Calculated properties

r2SCAN+U shifted to the HSE06 gap run on hexagonal SrNiO3 (P63/mmc) finished: static refractive index n(0) = 2.38, high-frequency dielectric constant = 5.68, n(589 nm) = 2.56, double refraction at long wavelengths = 0.255, birefringence at a wavelength of 589 nm = 0.304, Abbe value = 9.4